Simulation summary

At the HSE06 level, an added F atom (bonded to 1 Al at 1.79 Å and 1 Ga at 1.92 Å with an angle of 164°; 0.6 Å into the Al0.25Ga0.75N from the interface at the Ga face (0001) of Al0.25Ga0.75N) at an N vacancy with added F (charge 0; 0.6 Å into the Al0.25Ga0.75N from the interface at the Ga face (0001) of Al0.25Ga0.75N) in a stack of Al0.25Ga0.75N(0001)–Al2O3 interface structure (remark: one small model of the interface; the glass has partly ordered) shows a ground-state F partial charge from intrinsic atomic orbitals of -0.47 e.